Calculated properties

compound, case, method, remark, result
amorphous MgAl2O4, "one H2O molecule, at one cell's bottleneck, centred 1.09 Å from the nearest atom of the undisturbed glass, closest contact H to O 1.47 Å", transition-state theory on r²SCAN+rVV10, "not checked against measurements; a learned potential made the glass; bonds of the glass change; for the intact gas, which may also react with the glass; the gas reacts beyond the saddle; uncertain by an order of magnitude or more; a real film may be far more permeable", base-10 logarithm of the gas permeability of that cell in mol/(m·s·Pa) at 25 °C in the dilute limit -58.4; base-10 logarithm of the gas permeability of that cell in mol/(m·s·Pa) at 200 °C in the dilute limit -42.9; base-10 logarithm of the gas permeability of that cell in mol/(m·s·Pa) at 400 °C in the dilute limit -35.0
otherwise clean Ge(111)2×2 with adatoms, "reaction CH3* + H* → CH4(g) (recombinative desorption) at an adatom and the nearest rest atom (Ge-CH3 and Ge-H), 1.66 nm² slab cell", RPBE//r²SCAN+rVV10, r2SCAN+rVV10 missed its lab check on barriers, "activation energy 2.22 eV; Ea,rev (from adsorbed products) 2.41 eV"